DFT results

SiC in P63mc, recoiling C atom, 4H polytype, on one of the polytype's inequivalent sites, bonded to 4 Si, 192-atom cell at 0 K, kicked about 3° off [10-10], 59° from pointing at a bonded neighbour, on a line that passes 0.7 Å from the Si atom 3.5 Å ahead, one trajectory after a recoil of 32.6 eV
functional: r²SCAN molecular dynamics
number of C lattice sites left unoccupied: 1
number of Si lattice sites left unoccupied: 0.00
total number of atoms left in interstitial, off-lattice or antisite positions: 2
number of atoms that replaced another atom of the same element: 0.00
distance between the initial and final positions of the primary knock-on atom (PKA): 5.7 Å